Calculated properties

When cubic AlLaF6 (Fm-3m) (+1% uniaxial strain along [110]) is calculated with hybrid DFT (HSE06), the density is 3.270 g/cm³, the mean distance to the nearest neighbour is 1.875 Å, the shortest distance from F to its first shell of neighbours is 1.809 Å, the longest distance from F to its first shell of neighbours is 1.811 Å and the mean transverse strain is -0.405 %.